DFT results

## clean AlN(101̄0) surface after uptake of 4.3 Cl atoms/nm², 0.93 nm² cell
RPBE//r²SCAN+rVV10 results
remark: a rebuilt layer, which a real surface needn't reach
change in vacuum level on surface modification, aligned to the potential in the slab interior: 1.64 eV

## pair of neutral N and Ag atoms in vacuum, lowest electronic state found, spin-unrestricted
scalar-relativistic r²SCAN results
⟨S^2⟩ at 0.45 Å separation: 2.01
⟨S^2⟩ at 0.5 Å separation: 2.02
⟨S^2⟩ at 0.6 Å separation: 2.02
⟨S^2⟩ at 0.7 Å separation: 2.02
⟨S^2⟩ at 0.8 Å separation: 2.01
⟨S^2⟩ at 0.9 Å separation: 2.01